DFT results

[LDA (VWN)] ZnHfN2 (I-42d): calculated bandgap = 2.1 eV
[hybrid DFT (HSE06)] NiRh4 (I4/m), pressure: 2.5 GPa: calculated bandgap = 0.0 eV